Within HSE06, KBaUCl6 (space group P-31c, #163) is found to have a theoretical E_gap of 3.22 eV. Within r2SCAN+U+rVV10, RbKMnCl4 (space group P21/m) is found to have a heat of formation of -1.98 eV atom⁻¹. Within r2SCAN+U, CoAuO2 (space group P6_3/mmc, #194) is found to have a modulus of elasticity in shear of 76.9 GPa, a Young's modulus of 206 GPa, a Poisson's ratio ν of 0.34, a ρ of 10.9 g cm⁻³, a bulk modulus of 209 GPa and a universal anisotropy factor A_U of 1.8. Within r²SCAN, ThIn3 (space group Pm-3m, #221) is found to have a theoretical band gap including spin-orbit coupling of 0.00 eV. HgCN2 (space group P21/c) was studied in r2SCAN+rVV10, where its 46 component of the elastic stiffness tensor in Voigt notation equals -0.5 GPa. CaLuIO6 (space group P-31c, #163) was studied in r²SCAN, where its volume equals 13.8 Å³ per atom. Within r²SCAN, Sr2Au4In3 (space group Cmce, #64) is found to have a N_4d(E_F) of Sr in states/(eV·Sr atom) of 0.37, a N_5d(E_F) of Au in states/(eV·Au atom) of 0.060, a N_5s(E_F) of In in states/(eV·In atom) of 0.063 and a N_5p(E_F) of In in states/(eV·In atom) of 0.47. Within r²SCAN, HfTiFe4 (space group P-3m1) is found to have a mean atoms-in-molecules (AIM) charge on Hf of 1.32 e, a mean atoms-in-molecules (AIM) charge on Ti of 1.26 e and a mean atoms-in-molecules (AIM) charge on Fe of -0.65 e.